Calculated properties

[rev-vdW-DF2 on r2SCAN+rVV10 geometries] one Bi adatom on free-standing graphene containing a V3 triple vacancy (remark: not checked against measurements; leaving the opening costs more): through-plane migration barrier across the sheet from the landing site = 2.94 eV
[LDA] 5-layer stack of MoS2 in AbA BcB CaC AcA BaB stacking, sites labeled bottom to top, uppercase for anions and lowercase for cations (remark: not checked against measurements): mean on-site electrostatic potential of layer 2 with respect to that of layer 1 (layers labeled from the bottom) = -68.4 mV, mean on-site electrostatic potential of layer 3 with respect to that of layer 2 (layers labeled from the bottom) = -83.4 mV, mean on-site electrostatic potential of layer 4 with respect to that of layer 3 (layers labeled from the bottom) = 0.0 mV, mean on-site electrostatic potential of layer 5 with respect to that of layer 4 (layers labeled from the bottom) = 68.8 mV
[PBE0-D3(BJ)] gaseous Ga(CF3)3: Ga-C bond length (central atom to ligand) = 2.017 angstrom, intrinsic atomic orbital (IAO) charge of the central Ga atom = 0.75 e, Q_Bader of the central Ga = 1.36 e
[PBEsol ΔSCF on r2SCAN+rVV10 geometries] (101)-oriented α-cristobalite SiO2 with a single-silanol surface concentration of 4.9 × 10¹⁴ cm⁻², O atom (in Cl3H2HfO3Sn; bonded to H, Sn and Hf) of the adsorbed product of the step Sn-O-H* + HfCl4 → Sn-O-HfCl3* + HCl (earlier: SnCl4 binds at O-H and loses Cl as HCl, then H2O replaces the grafted group's Cl with OH, releasing HCl (three times)), coverage = 0.61/nm2 (remark: not checked against measurements; the product may have lower forms): O 1s binding energy shift relative to O bonded to 2 H in gas-phase H2O = -1.40 eV
[r2SCAN-D4//ωB97X-D3(BJ)] gas-phase dissociative ionization e⁻ + TaO(OMe) → TaO + OCH3⁺ (rearranged) + 2 e⁻ (remark: not checked against measurements): reaction threshold energy from thermochemistry at 0 K = 12.07 eV
[transition-state theory on r2SCAN+rVV10] clean In0.5Ga0.5As(110), reaction PH3(g) → PH2* + H* (dissociative adsorption; PH2 goes to the Ga atom and H to the As atom) at two bonded surface atoms (bare Ga and bare As), 1.46 nm² cell (remark: this method missed its lab check on barriers; one random arrangement of the alloy): log10 of the gas-surface reaction rate in s⁻¹ per free site at a reactant gas pressure of 1 Torr and 400 °C = -1.8, log10 of the gas-surface reaction rate in s⁻¹ per free site at a reactant gas pressure of 1 Torr and 550 °C = -0.9, log10 of the gas-surface reaction rate in s⁻¹ per free site at a reactant gas pressure of 1 Torr and 700 °C = -0.3, log k (base 10, s⁻¹) referenced to the adsorbed state, T = 400 °C = 3.1, log k (base 10, s⁻¹) referenced to the adsorbed state, T = 550 °C = 4.8, log k (base 10, s⁻¹) referenced to the adsorbed state, T = 700 °C = 6.0
[PBEsol] anatase TiO2 with 2 Sc for Ti and 1 O vacancy in 12 formula units, lowest arrangement found, stress-free, space group P1, the ideal anatase cell's axes a ≤ b (remark: the same calculation in PBEsol on the r2SCAN+rVV10 structure missed its lab check): aa component of the electronic dielectric tensor = 5.95, bb component of the electronic dielectric tensor = 5.41, clamped-ion dielectric constant in the c direction = 5.48
[a collision-limit estimate on ωB97M-V//PBE0-D3(BJ)] the gas-phase reaction In(NEtMe)3 → In(NEtMe)2 + NEtMe (remark: not checked against measurements): common logarithm of an upper bound on the high-pressure-limit rate constant in s⁻¹ at 200 °C = -5.4, common logarithm of an upper bound on the high-pressure-limit rate constant in s⁻¹ at 300 °C = -0.9, common logarithm of an upper bound on the high-pressure-limit rate constant in s⁻¹ at 400 °C = 2.3
[ωB97M-V//PBE0-D3(BJ)] gas-phase reaction Si(NMe2)3(NC4H8) → Si(NMe2)3 + NC4H8, NC4H8: pyrrolidino (remark: not checked against measurements): DH_298 (bond dissociation enthalpy) = 417.8 kJ mol⁻¹, Gibbs free energy change of the reaction at 298 K and 1 bar = 354 kJ mol⁻¹, Gibbs free energy change of the reaction at 500 K and 1 bar = 310 kJ mol⁻¹, Gibbs free energy change of the reaction at 700 K and 1 bar = 265 kJ mol⁻¹
[r2SCAN with semicore states] a-InGaZnO4 (low density, 5.53 g/cc), O atom (bonded to 1 In and 3 Zn at 1.92 to 2.06 Å), defect-free quenched configuration #6 (remark: such values missed their lab check; a learned potential made the glass; the sign means little, as η is near 1): C_Q(¹⁷O) = -2.01 MHz
[r2SCAN+rVV10] Mo_3 on Ru(0001)-(2×2)-O (0.25 ML, hcp sites), lowest-energy structure found, unreacted with the surface (remark: this method missed its lab check; rests on an intact structure that is metastable against reacting with the surface; the slab's magnetism may be an artefact): Eb/n relative to isolated adatoms (positive = attractive) = 0.68 eV, detachment energy of one atom to an isolated adatom = 1.14 eV, energy per atom relative to the bulk metal = 1.60 eV, binding energy per atom relative to free atoms (positive = bound) = 4.38 eV
[r2SCAN ΔSCF on r2SCAN+rVV10 geometries] Si(100)-(2×1):H,OH with one of each on every dimer and all OH along the same edge of the row, Si atom (in a molecule with no bond to the surface; bonded to N and 3 C) of intact adsorbed SiMe3(NMe2), coverage = 0.85/nm2 (remark: not checked against measurements): binding-energy shift ΔEB of the Si 2p3/2 level from that of Si bound to N and 3 C in gaseous (CH3)3SiN(CH3)2 = -0.41 eV, initial-state part of the Si 2p3/2 shift (relative to Si bonded to N and 3 C in gaseous SiMe3(NMe2)) = 0.64 eV, final-state (screening) part of the Si 2p3/2 shift (relative to Si bonded to N and 3 C in gaseous SiMe3(NMe2)) = -1.05 eV